Formula & Symmetry & System & Theory & Remark & Result \\
\hline
In3P2Sb & I-4m2 & - & PBEsol & - & bulk modulus B$_0$ 57 GPa \\
MgZn3O4 & P3m1 & F substituting for O (site 1 of 4), 1 in 16 & SevenNet-l3i5 (machine-learned potential) & - & substitutional energy -0.20 eV \\
HfZrSnSe5S & - & sheet & PBEsol & - & average nearest-neighbor distance 2.607 Å; distance between the outermost atomic planes 3.253 Å; cell parameter a 3.728 Å; lattice constant b 19.57 Å; average distance d$_{avg}$ from Se to the 3 nearest atoms 2.684 Å; average distance d$_{avg}$ from S to the 3 nearest atoms 2.578 Å \\
NaLiTaNbO6 & C2 & neutral O vacancy (site 2 of 3), 30-atom cell, from the pure elements & LDA & doubtful: it includes the strain energy of another functional's geometry & E$_{form}$ 6.38 eV \\
ZnSnO3 & C2/m & (001) surface, 22.9 Å film & PBE & - & electron affinity χ 6.09 eV \\
CGe$_3$Si$_6$Sn$_2$ & P1 & neutral Ge vacancy (next to 1 C), 36-atom simulation cell, with respect to the elemental phases & r2SCAN & doubtful: it includes the strain energy of another functional's geometry & E$_{form}$ 0.79 eV \\
Al$_2$GaLi$_3$O$_6$ & C2/m & neutral Ga-on-Al antisite, 48-atom simulation cell, with respect to the elemental phases & PBEsol & - & E$_{form}$ 3.02 eV \\
cubic BaNbO$_3$ & - & - & PBE & doubtful & N(E) within ~0.4 eV of E$_F$ 0.270 states/eV per atom \\
Al$_8$C$_3$Ge$_3$ & Cm & - & PBE & - & cell volume per atom 16.4 A^3/atom \\
HfTi$_2$ (11$\bar{2}$0) & P$\bar{6}$m2 & 4.7 Å thick film & PBEsol & - & theoretical VBM–CBM gap 0.00 eV \\
Hf$_5$N$_7$TiZr & Cm & neutral N vacancy (site 5 of 7), 42 atoms per supercell & PBE & - & N(E) within ~0.4 eV of E$_F$ 0.345 states/eV per atom \\
TiTaSi4 & F222 & Zr substituting for Ti, 1 in 6 & PBEsol & - & N(E) within ~0.4 eV of E$_F$ 0.271 states/eV per atom \\
rock-salt PbTe & Fm-3m & In substituting for Pb, 1 in 16 & PBE & - & cell parameter a 6.548 Å; ⟨d⟩ from the doped site to its 6 NNs 3.228 Å; relative variation of the volume per atom -0.648 % \\
C$_3$HfTa$_2$ (10$\bar{1}$0) & P$\bar{3}$m1 & 5.5 Å thick film & PBE & - & surface formation energy 3.68 J/m² \\
Bi2Sb2S3Te2Se & Cm & sheet, 1 layer & RPBE+D3 & - & electron effective mass m* 0.17 m0 \\
CSi$_3$Sn$_2$ & P3m1 & substitutional Co impurity at the Si site (next to 1 Si and 3 Sn), sublattice concentration 1/12 & SevenNet-l3i5 (machine-learned potential) & - & substitutional energy 0.83 eV \\
MoReS$_8$TiW & Pmm2 & - & r2SCAN+D3(BJ) & - & ΔH$_f$ -0.97 eV/atom \\
CSi$_6$Sn & P$\bar{4}$2m & neutral Cu in an interstitial position, 32-atom simulation cell, with respect to the elemental phases & PET-OMat-S (machine-learned potential) & - & E$_{form}$ 0.52 eV \\
HfN$_3$NbTi (010) & Imm2 & 6.5 Å thick film & PBEsol & - & surface formation energy 1.60 J/m² \\
anti-CdI2-type CTa$_2$ (10$\bar{1}$0) & - & 8.0 Å thick film & rev-vdW-DF2 & - & work function φ 3.95 eV \\
ScNbCo2Sb2 & R3m & - & LDA & - & cell parameter a 4.170 Å; unit-cell edge length c 20.39 Å; density 8.098 g/cm^3; average nearest-neighbor distance 2.501 Å; closest atom–atom distance 2.421 Å \\
hexagonal Si$_2$W (0001) & - & 8.9 Å thick film & PBE & - & average nearest-neighbor distance 2.499 Å; z$_{max}$ − z$_{min}$ of the slab's atomic positions 6.788 Å; closest atom–atom distance 2.439 Å \\
GeNbScSi (010) & Pmc2$_1$ & 10.4 Å thick film & PBEsol & - & average nearest-neighbor distance 2.560 Å; z$_{max}$ − z$_{min}$ of the slab's atomic positions 9.522 Å; closest atom–atom distance 2.483 Å \\
Ga3Al2P5 & Cm & neutral Ga vacancy (site 1 of 3), 30-atom cell & PBE & - & mean outward NN displacement Δr around the defect -0.154 Å; maximum host-atom displacement 0.166 Å \\